Simulation summary

Within transition-state theory on r2SCAN+rVV10, the reaction Si(NCO)4 → Si(NCO)3* + NCO* on bare (0001) face of ruthenium (1.01 nm² cell, gas at 10 Pa) (remark: this method missed its lab check on sticking probabilities; a lower path may exist; the product can fall back, so it assumes a further step that takes 1 s) is found to have a lg(r<sub>net</sub> / s⁻¹) per site, competing pathways excluded, T = 150 °C of -2.4, a lg(r<sub>net</sub> / s⁻¹) per site, competing pathways excluded, T = 250 °C of -1.6, a lg(r<sub>net</sub> / s⁻¹) per site, competing pathways excluded, T = 350 °C of -1.1 and a lg(r<sub>net</sub> / s⁻¹) per site, competing pathways excluded, T = 450 °C of -0.7.
The reaction RuH(PhEt)* + H2 → RuH2(PhEt·H)* on Si(100)-(2×1), with one H on each dimer atom, carrying the product of Ru(PhEt)(Et-chd) → Ru(PhEt)* + Et-chd (1.18 nm² cell) was studied in ωB97M-V//r2SCAN+rVV10 (remark: not checked against measurements; a lower path may exist; the precursor's own reaction is doubtful), where its activation energy E<sub>a</sub> referenced to the adsorbed state equals 1.66 eV and its saddle-point energy relative to the isolated reactants equals 1.53 eV.
The reaction O-[C3H9Si]* + AlH3(NMe3) → O-AlH2(NMe3)* + [C3H9Si]H (AlH3(NMe3) = trihydrido(trimethylamine)aluminium) at a full inhibitor layer of (dimethylamino)trimethylsilane (bound by SiMe3(NMe2) + H* → SiC3H9* + C2H7N; 2.8 per nm²) on amorphous SiO2 with 4.1 OH per nm² (1.45 nm² cell, gas at 10 Pa) was studied in transition-state theory on optB88-vdW//r2SCAN+rVV10 (remark: not checked against measurements; one patch of a glass that a learned potential made; the slab has a lower form; with estimated vibrations), where its log10 of the surface reaction rate constant relative to the adsorbed state, k in s⁻¹, T = 250 °C equals 0.9.
Within rev-vdW-DF2//r2SCAN+rVV10, the reaction O-[C5H13O2Si]* + HfCl4 → O-HfCl3* + [C5H13O2Si]Cl at a full inhibitor layer of trimethoxy(propyl)silane (bound by Si(nPr)(OMe)3 + H* → SiC5H13O2* + CH4O; 2.0 per nm²), less one molecule per cell, on amorphous WO<sub>3</sub> surface bearing 4.1 OH groups per square nanometer, a model of the native oxide on W metal (1.46 nm² cell) (remark: not checked against measurements; a higher saddle may lie on the way; an unconfirmed saddle; one patch of a glass that a learned potential made) is found to have a saddle-point energy relative to the isolated reactants of 1.16 eV and an activation energy E<sub>a</sub> referenced to the adsorbed state of 2.46 eV.
Within rev-vdW-DF2//r2SCAN+rVV10, the reaction C2H5O* → C2H4 + OH* at a full inhibitor layer of ethanol (bound by EtOH + OH* → C2H5O* + H2O; 5.7 per nm²) on wurtzite CoO(0001) with 5.7 bridging OH per nm² (a model of cobalt's native oxide) (1.40 nm² cell) (remark: r2SCAN+rVV10 missed its lab check on layers' densities and losses; the initial surface has a lower form; the reference surface relaxed to a lower form; this method nearly closes the oxide's gap) is found to have a barrier height of 1.85 eV, a ΔE<sub>rxn</sub> to the adsorbed products of 0.17 eV and a reaction energy including product desorption of 0.87 eV.
Within optB88-vdW//r2SCAN+rVV10, the reaction Ru(C6H6)(chd) → C12H13Ru* + H* (by C-H scission; Ru(C6H6)(chd) = (benzene)(1,3-cyclohexadiene)ruthenium) on TiN(111), with a full layer of O in the places of the next N, and H on one O in three (0.93 nm² cell) (remark: not checked against measurements; other bonds change too) is found to have an energy of the adsorbed products relative to the separated reactants of 0.91 eV.
Within transition-state theory on optB88-vdW//r2SCAN+rVV10, bis(acetylacetonato)dioxomolybdenum adsorbed on a full inhibitor layer of butanethiol (bound by BuSH → C4H9S* + ½ H2; 6.1 per nm²) on bare W(110) (1.48 nm² cell, gas at 10 Pa) (remark: not checked against measurements; with estimated vibrations) is found to have a log10 of the equilibrium fractional coverage by the intact molecule at 250 °C, ignoring reactions of -7.0.
Within r2SCAN+rVV10, HfCl4 adsorbed on a full inhibitor layer of HCOOH (bound by HCOOH + OH* → CHO2* + H2O; 6.7 per nm²) on a-HfO<sub>2</sub> with an OH site density of 6.7 sites/nm² (1.19 nm² cell) (remark: one patch of a glass that a learned potential made) is found to have a shortest distance from the molecule's Hf to an inhibitor's O of 2.19 angstrom and a vertical distance of the precursor's Hf above the undisturbed layer's highest heavy atom of 2.2 angstrom.